Computed values

## rhombohedral Co2PtNi2 in R3m, rhombohedral
PET-OMat-S (machine-learned potential) results
elastic constant C44: 78.98 GPa

## cubic PtGa2 in Fm-3m, cubic, lattice parameters set to PtSn2 values
PBE results
elastic constant C44: 6.89 GPa

## rhombohedral Li2TaNbO6 in R-3, rhombohedral
MACE-MPA-0 (machine-learned potential) results
elastic constant C44: 105.3 GPa
Poisson's ratio νH in the Hill approximation: 0.224
longitudinal sound velocity vl (polycrystalline): 6.817 km s⁻¹
vt (polycrystal): 4.063 km s⁻¹
θD from elastic constants: 601.6 K

## trigonal SnSi5C4Ge2 in P3m1, trigonal
PET-OMat-S (machine-learned potential) results
elastic constant C44: 56.33 GPa